ZrMoCN in P-3m1, (0001) plane strained biaxially by -3%; PBEsol; lattice parameter a 2.933 Å; unit-cell edge length c 11.72 Å; theoretical density 8.104 g cm⁻³; mean nearest-neighbour (NN) spacing 2.195 Å; distance from zirconium to the closest atom in its first coordination shell 2.300 Å; longest Zr–X distance (X = first-shell neighbor) 2.346 Å
Ag2PdSn in Pm, -0.8% strain applied along the [100] axis; PBE; lattice parameter a 5.192 Å; b 4.773 Å; unit-cell edge length c 5.892 Å; theoretical density 10.03 g cm⁻³; mean nearest-neighbour (NN) spacing 2.860 Å; distance from silver to the closest atom in its first coordination shell 2.879 Å